Computed values

crystal	symmetry	method	remark	heat of formation [eV atom⁻¹]
BaIn2Ga2	I4/mmm	DFT (PBEsol)	-	-0.44
Ta3Ti3WCo5	Imm2	DFT (PBEsol)	-	-0.22
La₄YSe₅	I4/mmm	DFT (PBEsol)	-	-1.98
Ir3RhAl12	Imm2	DFT (PBEsol)	-	-0.65
wurtsalt ZnZrN₂	P3m1	SCAN+rVV10	doubtful: it includes the strain energy of another functional's geometry	-1.19
Y2Ni6B	Fm-3m	MACE-MPA-0 (machine-learned potential)	-	-0.38
Y₃CuAl₅	P-62m	DFT (PBEsol)	-	-0.51
Cu₄C₄N₄SeS₃	Cm	HSE06 hybrid DFT	-	0.12
La₃Cu	P4/mmm	HSE06 hybrid DFT	doubtful: it includes the strain energy of another functional's geometry	-0.05
CdGePAs	I212121	DFT-LDA	doubtful: it includes the strain energy of another functional's geometry	-0.06
Si₃Ge₂C	Cmc2₁	HSE06 hybrid DFT	-	0.09
MoFe₄	I4/mmm	WC	doubtful: it includes the strain energy of another functional's geometry	0.05